{"formula": "CdAl₂O₄", "sg": "R3̄m", "xc": "HSE06", "least vertical distance from the electrons' band to the next, near its edge, in HSE06, up to 5 eV [eV]": 2.78}